DFT results

initially bare amorphous InGaZnO₄ surface at hydrogen coverage of 12.0 atoms nm⁻², 1.16 nm² cell
functional: r²SCAN+rVV10
remark: a rebuilt layer, which a real surface needn't reach; one patch of a glass that a learned potential made
average Bader charge, before surface modification, on surface O atoms that receive 1 added H: -1.27 e
final-state mean Bader charge of surface oxygen bonded to 1 added H: -1.28 e
mean length of the intact back bonds to Ga, Zn before the modification (surface O bonded to 1 H of the added atoms): 1.872 Å
mean length of the intact back bonds to Ga, Zn after the modification (surface O bonded to 1 H of the added atoms): 1.954 Å

initially clean anatase TiO₂(101) after adsorption of 0.9 HF/nm², 1.16 nm² cell
functional: r²SCAN+rVV10
average Bader charge, before surface modification, on surface O atoms that receive 1 added H: -1.04 e
final-state mean Bader charge of surface oxygen bonded to 1 added H: -1.23 e
dbb(O–Ti), mean over intact back bonds, before modification, surface O bonded to 1 added H: 1.829 Å
mean bond distance from surface O carrying 1 added H to its back-bonded Ti neighbors, intact bonds, after modification: 2.025 Å

initially bare CoSi2(111), ending in a Si-Co-Si trilayer, after adsorbing 8.2 F per nm², 1.10 nm² cell
functional: r²SCAN+rVV10
average Bader charge, before surface modification, on surface Si atoms that receive 1 added F: 0.41 e
final-state mean Bader charge of surface silicon bonded to 1 added F: 1.17 e
dbb(Si–Co), mean over intact back bonds, before modification, surface Si bonded to 1 added F: 2.264 Å
mean bond distance from surface Si carrying 1 added F to its back-bonded Co neighbors, intact bonds, after modification: 2.389 Å

initially adsorbate-free monoclinic ZrO₂(1̄11) after uptake of 5.3 HBr per nm², 1.33 nm² cell
functional: r²SCAN+rVV10
remark: a rebuilt layer, which a real surface needn't reach
average Bader charge, before surface modification, on surface Zr atoms that receive 1 added Br: 2.65 e
final-state mean Bader charge of surface zirconium bonded to 1 added Br: 2.63 e
dbb(Zr–O), mean over intact back bonds, before modification, surface Zr bonded to 1 added Br: 2.162 Å
mean bond distance from surface Zr carrying 1 added Br to its back-bonded O neighbors, intact bonds, after modification: 2.145 Å